## Sc2IrPtIn4 (Amm2), neutral V_Sc (next to 2 Ir), 24-atom cell, from the pure elements
rMS-RPBEl results
remark: doubtful: it includes the strain energy of another functional's geometry
formation energy: 2.85 eV